Simulation summary

According to PBE0-D3(BJ)/SMD//B3LYP-D4, the aqueous cleavage of the B-O bond of [B(OH)2F-OSiH3]⁻ (a cluster model of borosilicate glass) by H3PO4 (3 further explicit waters, etchant at 1 mol/L, dissociative path) (remark: this method missed its lab check; the change with temperature is unreliable) has a log10 of the Eyring rate constant per bond (s⁻¹) at 80 °C and 1 M etchant of 7.3 and a log10 of the Eyring rate constant per bond (s⁻¹) at 160 °C and 1 M etchant of 6.5. According to r2SCAN-D4/SMD//B3LYP-D4, the oxidative reaction of the HO2⁻ ion with the Ge–Ge linkage of GeH(OH)2–GeH3 (a molecular model of germanium) in aqueous medium (3 further explicit waters, etchant at 1 mol/L, multistep oxidation) (remark: this method missed its lab check; the change with temperature is unreliable; ωB97M-V's barriers for Ge and SiGe are far above those from measured etch rates) has a log10 of the Eyring rate constant per bond (s⁻¹) at 80 °C and 1 M etchant of 6.2. According to ωB97M-V/C-PCM//B3LYP-D4, the wet-etch step in which aqueous F⁻ breaks the Ti-N bond of Ti(OH)3-NHTi(OH)3 (a surface cluster model of surface-oxidized titanium nitride) (3 further explicit waters, etchant at 1 mol/L, a path on which the metal first binds the new group) (remark: this method missed its lab check; the change with temperature is unreliable; the metal has fewer neighbors than in many solids, so may react far more easily than its film; the metal may hold too few waters; ωB97M-V's barriers on metals are below measured ones; forms with a further bridge, which can be much lower, were left out) has a log10 of the Eyring rate constant per bond (s⁻¹) at 80 °C and 1 M etchant of 11.8. At the DLPNO-CCSD(T)/CBS//B3LYP-D4 plus ωB97M-V/SMD solvation level, B–O bond cleavage in B(OH)2-OSi(OH)3 (a borosilicate glass cluster model) by HF2⁻ in aqueous solution (3 further explicit waters, etchant at 1 mol/L, associative path) (remark: this method missed its lab check; the change with temperature is unreliable; a lower path may exist) shows a log10 of the Eyring rate constant per bond (s⁻¹) at 80 °C and 1 M etchant of 5.5. According to r2SCAN-D4/SMD//B3LYP-D4, the aqueous oxidation of the Si-Si bond of Si(OH)-Si under the dimer of a nine-atom cage cut from Si(100) and capped with H (a cluster model of silicon) by H2O2 (3 further explicit waters, etchant at 1 mol/L, multistep oxidation) (remark: this method missed its lab check; the change with temperature is unreliable) has a log10 of the Eyring rate constant per bond (s⁻¹) at 80 °C and 1 M etchant of 2.2. According to r2SCAN-D4/SMD//B3LYP-D4, the aqueous cleavage of the Si-N bond of Si(NH2)2F-N(SiH3)2 (a cluster model of silicon nitride) by water (helped by H3PO4) (3 further explicit waters, etchant at 1 mol/L, associative path) (remark: this method missed its lab check; the change with temperature is unreliable; ωB97M-V's Si-N barriers are far below those from measured etch rates) has a log10 of the Eyring rate constant per bond (s⁻¹) at 80 °C and 1 M etchant of 7.7 and a log10 of the Eyring rate constant per bond (s⁻¹) at 160 °C and 1 M etchant of 6.8. According to DLPNO-CCSD(T)/CBS//B3LYP-D4 plus ωB97M-V/SMD solvation, the aqueous cleavage of the Si-B bond of SiH2(OH)-BH3⁻ (a cluster model of boron-doped silicon) by F⁻ (3 further explicit waters, etchant at 1 mol/L, direct path with no adduct) (remark: this method missed its lab check; the change with temperature is unreliable; continuum solvation is poor at so high a charge) has a log10 of the Eyring rate constant per bond (s⁻¹) at 80 °C and 1 M etchant of -12.8. At the r2SCAN-D4/SMD//B3LYP-D4 level, the aqueous SiH2F-H + OH⁻ reaction (Si-H bond broken) (3 further explicit waters, etchant at 1 mol/L, associative path) (remark: this method missed its lab check; the change with temperature is unreliable) shows a log10 of the Eyring rate constant per bond (s⁻¹) at 80 °C and 1 M etchant of 7.1. At the PBE0-D3(BJ)/SMD//B3LYP-D4 level, F⁻-mediated Si–N bond scission in aqueous solution at a Si(NH2)-NH vertex of the Si4(NH)6 cage (silicon nitride cluster model, H on the other vertices) (3 further explicit waters, etchant at 1 mol/L, associative path) (remark: this method missed its lab check; the change with temperature is unreliable; ωB97M-V's Si-N barriers are far below those from measured etch rates) shows a log10 of the Eyring rate constant per bond (s⁻¹) at 80 °C and 1 M etchant of 2.9. At the PBE0-D3(BJ)/SMD//B3LYP-D4 level, the Si(OH)3-N(SiH3)2 + NH4⁺/HF2⁻ reaction in water (Si–N cleavage, silicon nitride cluster model) (3 further explicit waters, etchant at 1 mol/L, its parts already together, associative path) (remark: this method missed its lab check; the change with temperature is unreliable; ωB97M-V's Si-N barriers are far below those from measured etch rates) shows a log10 of the reaction rate per bond in 1/s from the Eyring equation at 80 °C with the preassociated etchant complex at 1 M of 0.4. According to DLPNO-CCSD(T)/CBS//B3LYP-D4 plus ωB97M-V/SMD solvation, the cleavage of the Ge–Si bond by aqueous HF2⁻ in the GeH3-SiH3 cluster model of SiGe (3 further explicit waters, etchant at 1 mol/L, direct path with no adduct) (remark: this method missed its lab check; the change with temperature is unreliable; ωB97M-V's barriers for Ge and SiGe are far above those from measured etch rates) has a log10 of the Eyring rate constant per bond (s⁻¹) at 80 °C and 1 M etchant of -14.3. At the LC-ωPBE-D3(BJ)/SMD//B3LYP-D4 level, the aqueous cleavage of the Sb-O bond of Sb(OH)2-OSb(OH)2 (a cluster model of the native oxide of a III-V compound of Sb) by F⁻ (3 further explicit waters, etchant at 1 mol/L, associative path) (remark: this method missed its lab check; the change with temperature is unreliable) shows a log10 of the Eyring rate constant per bond (s⁻¹) at 80 °C and 1 M etchant of 0.8. At the r2SCAN-D4/SMD//B3LYP-D4 level, aqueous B–O bond breaking by the OH⁻ ion in borosilicate glass modeled as the cluster [B(OH)2F-OSiH3]⁻ (3 further explicit waters, etchant at 1 mol/L, dissociative path) (remark: this method missed its lab check; the change with temperature is unreliable; continuum solvation is poor at so high a charge) shows a log10 of the Eyring rate constant per bond (s⁻¹) at 80 °C and 1 M etchant of 1.8. At the ωB97M-V/C-PCM//B3LYP-D4 level, the aqueous cleavage of the Ge-Ge bond of Ge(GeH3)(OH)2-GeH3 (a cluster model of germanium) by F⁻ with NH4⁺ (3 further explicit waters, etchant at 1 mol/L, its parts already together, associative path) (remark: this method missed its lab check; the change with temperature is unreliable; ωB97M-V's barriers for Ge and SiGe are far above those from measured etch rates) shows a log10 of the reaction rate per bond in 1/s from the Eyring equation at 80 °C with the preassociated etchant complex at 1 M of -5.4. According to ωB97M-V/C-PCM//B3LYP-D4, the hydrolytic cleavage of the Si-Si bond of Si(SiH3)2(OH)-SiH3 in liquid water (cluster model for Si) (6 further explicit waters, in pure water, associative path) (remark: this method missed its lab check; the change with temperature is unreliable) has a log10 of the reaction rate per bond in 1/s from the Eyring equation for pure water at 80 °C of -4.0 and a log10 of the reaction rate per bond in 1/s from the Eyring equation for pure water at 160 °C of -2.8. According to DLPNO-CCSD(T)/CBS//B3LYP-D4 plus ωB97M-V/SMD solvation, the aqueous cleavage of the Ge-Si bond of GeH2(SiH3)-SiH3 (a cluster model of SiGe) by OH⁻ (3 further explicit waters, etchant at 1 mol/L, direct path with no adduct) (remark: this method missed its lab check; the change with temperature is unreliable; ωB97M-V's barriers for Ge and SiGe are far above those from measured etch rates) has a log10 of the Eyring rate constant per bond (s⁻¹) at 80 °C and 1 M etchant of -7.3. According to ωB97M-V/C-PCM//B3LYP-D4, the aqueous-phase H3O⁺-promoted hydrolysis of the Si–O linkage in a Si(NHSiH3)2(OH)-OSiH3 cluster representing silicon oxynitride (3 further explicit waters, etchant at 1 mol/L, associative path) (remark: this method missed its lab check; the change with temperature is unreliable) has a log10 of the Eyring rate constant per bond (s⁻¹) at 80 °C and 1 M etchant of 1.3 and a log10 of the Eyring rate constant per bond (s⁻¹) at 160 °C and 1 M etchant of 1.3. According to LC-ωPBE-D3(BJ)/SMD//B3LYP-D4, the bond-breaking attack of water aided by ethylenediamine on the Si–Si bond of the Si model cluster Si(SiH3)(OH)2-SiH3 in aqueous solution (3 further explicit waters, etchant at 1 mol/L, associative path) (remark: this method missed its lab check; the change with temperature is unreliable) has a log10 of the Eyring rate constant per bond (s⁻¹) at 80 °C and 1 M etchant of 3.1. According to LC-ωPBE-D3(BJ)/SMD//B3LYP-D4, the aqueous cleavage of the Ge-Si bond of GeH-Si at a corner of a ten-atom cage cut from silicon and capped with H, as on a (111) face, with Si elsewhere (a cluster model of SiGe) by water (3 further explicit waters, in pure water, direct path with no adduct) (remark: this method missed its lab check; the change with temperature is unreliable; ωB97M-V's barriers for Ge and SiGe are far above those from measured etch rates) has a log10 of the reaction rate per bond in 1/s from the Eyring equation for pure water at 80 °C of -19.8 and a log10 of the reaction rate per bond in 1/s from the Eyring equation for pure water at 160 °C of -15.2. At the r2SCAN-D4/SMD//B3LYP-D4 level, aqueous-phase silicon–nitrogen bond hydrolysis assisted by HF in silicon nitride modeled as the Si(OH)3-NHSiH3 cluster (3 further explicit waters, etchant at 1 mol/L, associative path) (remark: this method missed its lab check; the change with temperature is unreliable; ωB97M-V's Si-N barriers are far below those from measured etch rates) shows a log10 of the Eyring rate constant per bond (s⁻¹) at 80 °C and 1 M etchant of 4.7. According to ωB97M-V/C-PCM//B3LYP-D4, Si–H bond cleavage in the silicon cluster model Si(SiH3)3-H by NH2O⁻ in aqueous solution (3 further explicit waters, etchant at 1 mol/L, associative path) (remark: this method missed its lab check; the change with temperature is unreliable) has a log10 of the Eyring rate constant per bond (s⁻¹) at 80 °C and 1 M etchant of 0.3. At the PBE0-D3(BJ)/SMD//B3LYP-D4 level, the aqueous cleavage of the Si-O bond of Si(OPO(OH)2)(OSiH3)2-OSiH3 (a cluster model of SiO2) by acid hydrolysis with H3O⁺ (3 further explicit waters, etchant at 1 mol/L, associative path) (remark: this method missed its lab check; the change with temperature is unreliable; probably too high, as the hydronium must stay beside the bond) shows a log10 of the Eyring rate constant per bond (s⁻¹) at 80 °C and 1 M etchant of 1.6 and a log10 of the Eyring rate constant per bond (s⁻¹) at 160 °C and 1 M etchant of 1.5. At the LC-ωPBE-D3(BJ)/SMD//B3LYP-D4 level, Si–H bond cleavage in Si(OH)F2-H by HF in aqueous solution (3 further explicit waters, etchant at 1 mol/L, associative path) (remark: this method missed its lab check; the change with temperature is unreliable) shows a log10 of the Eyring rate constant per bond (s⁻¹) at 80 °C and 1 M etchant of 1.8. At the r2SCAN-D4/SMD//B3LYP-D4 level, the aqueous cleavage of the Si-P bond of SiH2(OH)-PH2 (a cluster model of phosphorus-doped silicon) by OH⁻ (3 further explicit waters, etchant at 1 mol/L, associative path) (remark: this method missed its lab check; the change with temperature is unreliable) shows a log10 of the Eyring rate constant per bond (s⁻¹) at 80 °C and 1 M etchant of 4.5. At the PBE0-D3(BJ)/SMD//B3LYP-D4 level, the aqueous cleavage of the Zn-O bond of Zn(OH)(H2O)2-OZn(OH)(H2O)2 (a cluster model of an oxide of In, Ga, Zn or Sn, such as IGZO or ITO) by water (3 further explicit waters, in pure water, hydrolysis) (remark: this method missed its lab check; the change with temperature is unreliable; the metal has fewer neighbors than in many solids, so may react far more easily than its film; the metal may hold too few waters; ωB97M-V's barriers on metals are below measured ones; forms with a further bridge, which can be much lower, were left out) shows a log10 of the reaction rate per bond in 1/s from the Eyring equation for pure water at 80 °C of 7.0 and a log10 of the reaction rate per bond in 1/s from the Eyring equation for pure water at 160 °C of 7.4. At the LC-ωPBE-D3(BJ)/SMD//B3LYP-D4 level, the hydrolytic cleavage of the Si-Si bond of SiH2(OH)-SiH2SiH3 in liquid water (cluster model for Si) (3 further explicit waters, in pure water, direct path with no adduct) (remark: this method missed its lab check; the change with temperature is unreliable) shows a log10 of the reaction rate per bond in 1/s from the Eyring equation for pure water at 80 °C of -4.6 and a log10 of the reaction rate per bond in 1/s from the Eyring equation for pure water at 160 °C of -2.9. According to PBE0-D3(BJ)/SMD//B3LYP-D4, the aqueous cleavage of the Si-O bond of Si(OH)2F-OSiH3 (a cluster model of SiO2) by acid hydrolysis with H3O⁺ (no further explicit waters, etchant at 1 mol/L, associative path) (remark: this method missed its lab check; the change with temperature is unreliable; with so few waters the separated reactants lie too high, so the etchant seems too reactive) has a log10 of the Eyring rate constant per bond (s⁻¹) at 80 °C and 1 M etchant of -0.7 and a log10 of the Eyring rate constant per bond (s⁻¹) at 160 °C and 1 M etchant of 0.6. According to r2SCAN-D4/SMD//B3LYP-D4, the aqueous cleavage of the In-O bond of In(OH)2(H2O)-OGa(OH)2(H2O) (a cluster model of an oxide of In, Ga, Zn or Sn, such as IGZO or ITO) by oxalic acid (3 further explicit waters, etchant at 1 mol/L, a path on which the metal first binds the new group) (remark: this method missed its lab check; the change with temperature is unreliable; the metal has fewer neighbors than in many solids, so may react far more easily than its film; the metal may hold too few waters; ωB97M-V's barriers on metals are below measured ones; forms with a further bridge, which can be much lower, were left out) has a log10 of the Eyring rate constant per bond (s⁻¹) at 80 °C and 1 M etchant of 2.4. At the ωB97M-V/C-PCM//B3LYP-D4 level, the aqueous cleavage of the Si-O bond of Si(OSiH3)2(SiH3)-OSiH3 (a cluster model of silicon's native oxide) by water (3 further explicit waters, in pure water, associative path) (remark: this method missed its lab check; the change with temperature is unreliable) shows a log10 of the reaction rate per bond in 1/s from the Eyring equation for pure water at 80 °C of -4.8 and a log10 of the reaction rate per bond in 1/s from the Eyring equation for pure water at 160 °C of -3.5. At the PBE0-D3(BJ)/SMD//B3LYP-D4 level, the aqueous cleavage of the Al-O bond of [Al(H2O)5-OH2]³⁺ by water (3 further explicit waters, in pure water, water exchange) (remark: this method missed its lab check; the change with temperature is unreliable; continuum solvation is poor at so high a charge; ωB97M-V's barriers on metals are below measured ones) shows a log10 of the reaction rate per bond in 1/s from the Eyring equation for pure water at 80 °C of 4.9 and a log10 of the reaction rate per bond in 1/s from the Eyring equation for pure water at 160 °C of 6.5. According to ωB97M-V/C-PCM//B3LYP-D4, the H3O⁺-assisted cleavage of the Si–N bond of Si(NH2)F2-N(SiH3)2 (a Si3N4 model cluster) by HF in water (3 further explicit waters, etchant at 1 mol/L, its parts already together, associative path) (remark: this method missed its lab check; the change with temperature is unreliable; probably overstates the barrier, as another protonated group would leave first; ωB97M-V's Si-N barriers are far below those from measured etch rates) has a log10 of the reaction rate per bond in 1/s from the Eyring equation at 80 °C with the preassociated etchant complex at 1 M of 5.3. At the DLPNO-CCSD(T)/CBS//B3LYP-D4 plus ωB97M-V/SMD solvation level, the aqueous cleavage of the Si-F bond of Si(OH)3-F by water (helped by NH4⁺) (3 further explicit waters, etchant at 1 mol/L, associative path) (remark: this method missed its lab check; the change with temperature is unreliable) shows a log10 of the Eyring rate constant per bond (s⁻¹) at 80 °C and 1 M etchant of -2.2.